First-principles data

Crystal & Case & Theory & Remark & Valence band maximum below the vacuum level [eV] \\
\hline
As$_2$S$_3$ & 2D sheet, fixed As$_2$Se$_3$ cell & DFT (PBE) & - & 5.7 \\
BiScSb$_2$Te$_6$ & 2D sheet, biaxial in-plane strain ε = +1.5% & DFT (PBEsol) & doubtful & 5.0 \\
H$_2$MnO$_2$ & 2D sheet, biaxial in-plane strain ε = +1% & HSE06 hybrid DFT & - & 3.3 \\
GaTe & 2D sheet, biaxial in-plane strain ε = +0.75% & DFT (PBEsol) & - & 5.3 \\
Ga$_4$SeS$_3$ & 2D sheet, +1.6% in-plane uniaxial strain perpendicular to the shortest lattice vector & HSE06@PBE & doubtful & 6.6 \\
Sc$_2$Sb$_2$SeS$_2$Te$_3$ & 2D sheet & HSEsol & - & 5.7 \\
ScSbSeTe$_2$ & 2D sheet & r2SCAN meta-GGA & doubtful & 5.3 \\
WS$_2$ & 2D sheet, biaxial in-plane strain ε = -1% & WC & - & 5.7 \\
InS & 2D sheet, biaxial in-plane strain ε = +6% & r2SCAN meta-GGA & - & 6.3 \\
Sc2Se2Te & sheet, -0.75% biaxial strain in its plane & HSE03 & doubtful & 5.7 \\
Bi$_5$SbSeTe$_8$ & 2D sheet, biaxial in-plane strain ε = +2% & HSE06@PBE & - & 5.6 \\
WSSe & 2D sheet, biaxial in-plane strain ε = +1.6% & DFT (PBEsol) & doubtful & 5.2 \\
Mo$_2$SSe$_3$ & 2D sheet & DFT (PBE) & doubtful & 5.3 \\
GeBiSbTe4 & two-dimensional crystal & DFT-LDA & doubtful & 4.7 \\
CrFeBr6 & sheet & DFT (PBE) & - & 6.5 \\
GeSb$_2$S$_4$ & 2D sheet & PBE+D2 & doubtful & 5.0 \\
CdPSe$_3$ & 2D sheet & DFT (PBEsol) & - & 5.6 \\
BiSbS3 & sheet, -0.8% biaxial strain in its plane & r2SCAN meta-GGA & doubtful & 6.4 \\
SnS & 2D sheet, fixed SnSe cell & DFT (PBEsol) & - & 4.9 \\
GeS & 2D sheet, uniaxially strained in-plane by +2.4%, normal to a shortest lattice vector, remaining dimensions unchanged & HSEsol & - & 5.1 \\
Sb4Se5S & sheet, +0.8% uniaxial strain in its plane, at right angles to a shortest lattice vector & DFT (PBEsol) & - & 5.7 \\
InSb3Se2Te4 & sheet & HSE06 hybrid DFT & doubtful & 5.2 \\
ZrS2 & sheet, -1% biaxial strain in its plane & PBE0@PBE & - & 7.2 \\
ZrHfSe$_4$ & 2D sheet, biaxial in-plane strain ε = +3% & rSCAN & - & 6.1 \\
SnGeO$_2$ & 2D sheet & r2SCAN meta-GGA & - & 5.7 \\
In3GaTe4 & sheet, +4.5% biaxial strain in its plane & HSE06@PBE & doubtful & 5.5 \\
Hf2ZrS6 & sheet, -2% biaxial strain in its plane & DFT (PBE) & - & 6.2 \\
AlBP$_2$ & 2D sheet & DFT-LDA & - & 5.3 \\
ordered Mg0.5Cd0.5Cl2 & ultrathin sheet & DFT (PBE) & - & 8.0 \\
WTe$_2$ & 2D sheet & DFT (PBE) & - & 4.7 \\
CrSBr & sheet, +1.2% uniaxial strain in its plane, at right angles to a shortest lattice vector & MS2 & - & 6.6 \\
AgP2BiTe6 & sheet & PW91 & doubtful & 5.3 \\